DFT results

HSE06 gives the (10-11) surface plane of Ca4PdO6 [R-3c] (top layer Ca, then O, from the bulk band edges) a VBM depth below vacuum of 5.58 eV.

HSE06 gives the (001) surface plane of BiAsN [Cm] (top layer N, then N, Bi and As, from the bulk band edges) a VBM depth below vacuum of 3.69 eV.